Calculated properties

Crystal & System & Method & Remark & Result \\
\hline
thermal ALD of Ru on Ru(0001) from Ru(C6H6)(chd), then O2, then NH3 & doses: 10 Pa for 2 s then 100 Pa for 10 s then 100 Pa for 10 s, with 5 s purges, chd: 1,3-cyclohexadiene & a mean-field microkinetic model on rev-vdW-DF2 (worse than guessing on published processes) & this model missed its lab check; depends on steps whose barriers are unknown; the model has no sink for the precursor's carbon, so any that stays limits growth; self-limited growth & net growth per cycle (GPC) of Ru at 300 °C 3.5 atoms/nm²; net growth per cycle (GPC) of Ru at 400 °C 2.2 atoms/nm² \\
Al(CH3)ClF adsorbed on Al-terminated Al3Ti(110) & - & optB88-vdW//rev-vdW-DF2 & the same calculation in rev-vdW-DF2 missed its lab check & energy of adsorption (negative = exothermic) -1.81 eV; ΔEf (vs. Al(s), CH4(g), HCl(g), HF(g), H2(g)) -3.87 eV \\